Simulation summary

InP (F-43m), interstitial H at the perfect screw dislocation, Burgers vector 1/2⟨110⟩, line along ⟨110⟩, core structure: glide set, reconstructed with a double period, one defect per 16.7 Å of line
functional: DFT-r2SCAN
shortest interatomic distance from H in the bulk crystal (charge state +1): 1.42 Å
Löwdin charge of H in the bulk, charge state +1: -0.02 e